r2SCAN gives a neutral As vacancy defect (VAs) (site 2 of 4) in triclinic Ga$_{5}$AlAs$_{4}$Sb$_{2}$ (P1, No. 1) (24-atom simulation cell, with respect to the elemental phases) a defect formation energy of 2.8 eV.